DFT results

We ran HSE06 on r2SCAN geometries on an O atom (bonded to 2 In and 1 Ga; 2.95 Å from the defect) at an O vacancy (charge +2; the missing O was bonded to 4 In; nearest metals In at 2.0 Å, In at 2.3 Å, In at 2.4 Å, In at 2.4 Å and Ga at 3.3 Å) in amorphous In-Ga-Zn oxide (In:Ga:Zn = 3:1:2) (remark: such values missed their lab check; a learned potential made the glass; includes a lasting rearrangement of the glass) and found that its ¹⁷O quadrupole coupling C_Q (eQV_zz/h) is 6.45 MHz.
When an O atom (bonded to 1 In and 3 Zn; 3.06 Å from the defect) at interstitial H (charge -1; as H on metal; nearest metals In at 1.9 Å, In at 1.9 Å, Zn at 2.9 Å, Ga at 3.1 Å and Zn at 3.7 Å) in a-InGaZnO₄ model prepared by cooling at 270 K/ps is calculated with r2SCAN meta-GGA (remark: such values missed their lab check; a learned potential made the glass; usually not the lowest form at this charge; the sign means little, as η is near 1), the ¹⁷O quadrupole coupling C_Q (eQV_zz/h) is -3.31 MHz and the asymmetry ηQ of the quadrupole coupling tensor is 0.98.
We ran r2SCAN meta-GGA on an O atom (bonded to 1 Ga and 2 Zn; 2.67 Å from the defect) at interstitial H (charge -1; as H on metal; nearest metals Zn at 1.6 Å, Zn at 1.9 Å, Ga at 2.2 Å, Ga at 3.0 Å and Ga at 3.1 Å) in amorphous Ga-Zn oxide (Ga:Zn = 1:1) (remark: such values missed their lab check; a learned potential made the glass; usually not the lowest form at this charge) and found that its ¹⁷O quadrupole coupling C_Q (eQV_zz/h) is 5.55 MHz and its asymmetry ηQ of the quadrupole coupling tensor is 0.38.
We ran HSE06 on r2SCAN geometries on an O atom (bonded to 1 In and 3 Zn; 3.73 Å from the defect) at an O vacancy (charge 0; the missing O was bonded to 4 Zn; nearest metals Zn at 1.4 Å, Zn at 1.7 Å, Zn at 2.1 Å, Zn at 2.5 Å and Zn at 3.6 Å) in non-crystalline In-Zn oxide of metal composition In:Zn = 1:5 (remark: such values missed their lab check; a learned potential made the glass) and found that its ¹⁷O quadrupole coupling C_Q (eQV_zz/h) is 6.14 MHz.
When an O atom (bonded to 2 In, 1 Ga and 1 Zn; 2.80 Å from the defect) at an O vacancy holding one H (charge +1; as H on metal; the missing O was bonded to 2 In, 1 Ga and 1 Zn; nearest metals In at 2.1 Å, Zn at 2.2 Å, In at 2.2 Å, Ga at 2.5 Å and Zn at 3.0 Å) in amorphous phase of In-Ga-Zn-O with 2:1:1 cation stoichiometry is calculated with LAK on r2SCAN geometries (remark: such values missed their lab check; a learned potential made the glass), the ¹⁷O quadrupole coupling C_Q (eQV_zz/h) is -2.03 MHz.
We ran HSE06 on r2SCAN geometries on an O atom (bonded to 2 In and 2 Zn at 1.94 to 2.13 Å) in amorphous In-Ga-Zn oxide (In:Ga:Zn = 1:1:2) (defect-free, quenched sample 6) (remark: such values missed their lab check; a learned potential made the glass) and found that its ¹⁷O quadrupole coupling C_Q (eQV_zz/h) is 2.19 MHz.
When an O atom (bonded to 1 In and 2 Ga; 2.84 Å from the defect) at an O vacancy holding one H (charge +1; as H on metal; the missing O was bonded to 2 In and 2 Zn; nearest metals In at 2.0 Å, Zn at 2.2 Å, In at 2.3 Å, Zn at 2.6 Å and In at 3.4 Å) in amorphous phase of In-Ga-Zn-O with 4:2:3 cation stoichiometry is calculated with LAK on r2SCAN geometries (remark: such values missed their lab check; a learned potential made the glass), the ¹⁷O quadrupole coupling C_Q (eQV_zz/h) is 5.53 MHz.
We ran LAK on r2SCAN geometries on an O atom (bonded to 1 In and 2 Ga; 2.82 Å from the defect) at interstitial H (charge -1; as H on metal; nearest metals Ga at 1.6 Å, Zn at 2.5 Å, Ga at 2.7 Å, In at 2.9 Å and In at 3.3 Å) in amorphous phase of In-Ga-Zn-O with 1:4:1 cation stoichiometry (remark: such values missed their lab check; a learned potential made the glass; usually not the lowest form at this charge) and found that its ¹⁷O quadrupole coupling C_Q (eQV_zz/h) is 5.07 MHz.
We ran LAK on r2SCAN geometries on an O atom (bonded to 2 Ga and 1 Zn at 1.82 to 1.96 Å) in amorphous Ga-Zn oxide (Ga:Zn = 2:1) (defect-free, quenched sample 2) (remark: such values missed their lab check; a learned potential made the glass) and found that its ¹⁷O quadrupole coupling C_Q (eQV_zz/h) is 4.78 MHz.
We ran HSE06 on r2SCAN geometries on an O atom (bonded to 4 Zn; 3.17 Å from the defect) at interstitial H (charge +1; as a hydroxyl; nearest metals Zn at 2.3 Å, Zn at 2.4 Å, Zn at 2.4 Å, In at 2.5 Å and Zn at 2.6 Å) in amorphous In-Ga-Zn oxide (In:Ga:Zn = 1:1:4) (remark: such values missed their lab check; a learned potential made the glass; includes a lasting rearrangement of the glass; the sign means little, as η is near 1) and found that its ¹⁷O quadrupole coupling C_Q (eQV_zz/h) is -2.35 MHz.
We ran HSE06 on r2SCAN geometries on an O atom (bonded to 3 In and 1 Ga; 3.86 Å from the defect) (the higher in coupling of 2 such) at interstitial H (charge -1; as a hydroxyl; nearest metals Ga at 2.3 Å, In at 2.6 Å, Ga at 2.7 Å, In at 3.0 Å and Ga at 3.5 Å) in non-crystalline In-Ga oxide of metal composition In:Ga = 2:1 (remark: such values missed their lab check; a learned potential made the glass; it may ionize in a larger cell; metals trap two of the electrons, and in HSE06 such forms are almost never as stable as charge +1; includes a lasting rearrangement of the glass) and found that its ¹⁷O quadrupole coupling C_Q (eQV_zz/h) is 3.07 MHz.
When an O atom (bonded to 2 In and 2 Zn; 2.46 Å from the defect) at an O vacancy (charge +2; the missing O was bonded to 2 In and 2 Zn; nearest metals In at 2.0 Å, Zn at 2.4 Å, In at 2.7 Å, Zn at 2.8 Å and In at 3.4 Å) in amorphous phase of In-Ga-Zn-O with 4:1:1 cation stoichiometry is calculated with HSE06 on r2SCAN geometries (remark: such values missed their lab check; a learned potential made the glass; includes a lasting rearrangement of the glass), the ¹⁷O quadrupole coupling C_Q (eQV_zz/h) is -2.81 MHz.
We ran r2SCAN meta-GGA on an O atom (bonded to 1 In and 2 Ga; 3.11 Å from the defect) at an O vacancy (charge 0; the missing O was bonded to 1 In and 3 Ga; nearest metals In at 1.5 Å, Ga at 1.6 Å, Ga at 2.7 Å, Ga at 2.7 Å and Ga at 3.1 Å) in amorphous In-Ga oxide (In:Ga = 1:1) (remark: such values missed their lab check; a learned potential made the glass; includes a lasting rearrangement of the glass) and found that its ¹⁷O quadrupole coupling C_Q (eQV_zz/h) is 4.24 MHz and its asymmetry ηQ of the quadrupole coupling tensor is 0.60.
We ran r2SCAN meta-GGA on an O atom (bonded to 3 Ga; 3.72 Å from the defect) at an O vacancy holding one H (charge +1; as H on metal; the missing O was bonded to 3 Ga; nearest metals Ga at 1.7 Å, Ga at 1.8 Å, Ga at 2.4 Å, Ga at 3.0 Å and Ga at 3.1 Å) in amorphous Ga₂O₃ (a-Ga₂O₃) (remark: such values missed their lab check; a learned potential made the glass; includes a lasting rearrangement of the glass) and found that its ¹⁷O quadrupole coupling C_Q (eQV_zz/h) is 5.10 MHz and its asymmetry ηQ of the quadrupole coupling tensor is 0.57.
When an O atom (bonded to 3 Ga; 3.76 Å from the defect) at an O vacancy holding two H (charge +2; as one H on metal and a hydroxyl; the missing O was bonded to 2 Ga and 2 Zn; nearest metals Ga at 1.8 Å, Zn at 2.2 Å, Ga at 2.3 Å, Zn at 2.5 Å and Ga at 3.2 Å) in amorphous Ga-Zn oxide (Ga:Zn = 5:1) is calculated with r2SCAN meta-GGA (remark: such values missed their lab check; a learned potential made the glass), the ¹⁷O quadrupole coupling C_Q (eQV_zz/h) is 4.27 MHz and the asymmetry ηQ of the quadrupole coupling tensor is 0.82.
When an O atom (bonded to 1 Ga and 2 Zn; 3.78 Å from the defect) at interstitial H (charge -1; as a hydroxyl; nearest metals Zn at 2.5 Å, Zn at 2.5 Å, Zn at 2.5 Å, Ga at 3.2 Å and Ga at 3.2 Å) in amorphous In-Ga-Zn oxide (In:Ga:Zn = 1:2:1) is calculated with LAK on r2SCAN geometries (remark: such values missed their lab check; a learned potential made the glass; metals trap two of the electrons, and in HSE06 such forms are almost never as stable as charge +1; includes a lasting rearrangement of the glass), the ¹⁷O quadrupole coupling C_Q (eQV_zz/h) is 2.79 MHz.
When an O atom (bonded to 1 In and 3 Zn; 3.65 Å from the defect) at interstitial H (charge -1; as H on metal; nearest metals Zn at 1.7 Å, Zn at 1.7 Å, Zn at 1.8 Å, Zn at 2.8 Å and In at 3.2 Å) in non-crystalline In-Zn oxide of metal composition In:Zn = 1:2 is calculated with LAK on r2SCAN geometries (remark: such values missed their lab check; a learned potential made the glass; it may ionize in a larger cell; usually not the lowest form at this charge), the ¹⁷O quadrupole coupling C_Q (eQV_zz/h) is -2.98 MHz.
When an O atom (bonded to 4 In; 3.10 Å from the defect) at an O vacancy (charge +2; the missing O was bonded to 4 In; nearest metals In at 2.5 Å, In at 2.6 Å, In at 2.6 Å, In at 2.8 Å and In at 3.3 Å) in amorphous In₂O₃ (a-In₂O₃) is calculated with r2SCAN meta-GGA (remark: such values missed their lab check; a learned potential made the glass), the ¹⁷O quadrupole coupling C_Q (eQV_zz/h) is -1.89 MHz and the asymmetry ηQ of the quadrupole coupling tensor is 0.39.
When an O atom (bonded to 4 Zn; 3.17 Å from the defect) at an O vacancy holding one H (charge +1; as H on metal; the missing O was bonded to 1 In, 1 Ga and 2 Zn; nearest metals Ga at 1.9 Å, Zn at 2.0 Å, Zn at 2.4 Å, In at 2.8 Å and Zn at 3.6 Å) in amorphous phase of In-Ga-Zn-O with 1:3:6 cation stoichiometry is calculated with r2SCAN meta-GGA (remark: such values missed their lab check; a learned potential made the glass), the ¹⁷O quadrupole coupling C_Q (eQV_zz/h) is 1.50 MHz and the asymmetry ηQ of the quadrupole coupling tensor is 0.49.
When an O atom (bonded to 1 Ga and 3 Zn; 3.31 Å from the defect) at an O vacancy holding one H (charge +1; as H on metal; the missing O was bonded to 2 In and 2 Zn; nearest metals Zn at 1.8 Å, Zn at 1.9 Å, In at 2.2 Å, In at 2.6 Å and Ga at 3.4 Å) in amorphous In-Ga-Zn oxide (In:Ga:Zn = 2:1:2) is calculated with r2SCAN meta-GGA (remark: such values missed their lab check; a learned potential made the glass), the ¹⁷O quadrupole coupling C_Q (eQV_zz/h) is -1.86 MHz and the asymmetry ηQ of the quadrupole coupling tensor is 0.32.
When an O atom (bonded to 4 In; 3.00 Å from the defect) at interstitial H (charge -1; as H on metal; nearest metals Zn at 1.7 Å, In at 1.8 Å, Zn at 3.0 Å, In at 3.2 Å and In at 3.3 Å) in amorphous In-Zn oxide (In:Zn = 2:1) is calculated with LAK on r2SCAN geometries (remark: such values missed their lab check; a learned potential made the glass; usually not the lowest form at this charge), the ¹⁷O quadrupole coupling C_Q (eQV_zz/h) is -2.63 MHz.
We ran LAK on r2SCAN geometries on an O atom (bonded to 1 In and 3 Zn at 1.95 to 2.13 Å) in amorphous In-Ga-Zn oxide (In:Ga:Zn = 5:1:6) (defect-free, quenched sample 1) (remark: such values missed their lab check; a learned potential made the glass) and found that its ¹⁷O quadrupole coupling C_Q (eQV_zz/h) is -2.88 MHz.
When an O atom (bonded to 4 Zn; 3.67 Å from the defect) at interstitial H (charge -1; as a hydroxyl; nearest metals In at 2.4 Å, Zn at 2.5 Å, Zn at 2.6 Å, Zn at 2.8 Å and Zn at 2.9 Å) in non-crystalline In-Zn oxide of metal composition In:Zn = 1:3 is calculated with HSE06 on r2SCAN geometries (remark: such values missed their lab check; a learned potential made the glass; it may ionize in a larger cell; metals trap two of the electrons, and in HSE06 such forms are almost never as stable as charge +1; includes a lasting rearrangement of the glass), the ¹⁷O quadrupole coupling C_Q (eQV_zz/h) is -1.75 MHz.